Computed values

## monoclinic ZrO2 in P2_1/c, Hf–Ti defect pair (Hf_{Zr}–Ti_{Zr}), charge -2, spin 1, about C1 symmetry, nucleus: Zr with 7 O at 1.98 to 2.32 Å, 3.93 Å from the atom with the most spin
r²SCAN on HSE06 geometries results
remark: hardly checked against measurements for such a metal; the isotropic part lacks core polarization; in a test radical the isotropic part was over 25% off the all-electron value
⁹¹Zr anisotropic hyperfine coupling constant b (A∥ = a + 2b): 0.46 MHz

## ordered Hf0.5Zr0.5O2 in Pc, Al–Al defect pair (Al_{Hf}–Al_{Hf}), polar orthorhombic phase, Hf and Zr in alternate (001) planes, charge -1, spin 1/2, about C1 symmetry, nucleus: Zr with 7 O at 2.03 to 2.33 Å, 2.22 Å from the atom with the most spin
r²SCAN on HSE06 geometries results
remark: this charge is never the stable one; the isotropic part lacks core polarization; in a test radical the isotropic part was over 25% off the all-electron value
⁹¹Zr anisotropic hyperfine coupling constant b (A∥ = a + 2b): -0.58 MHz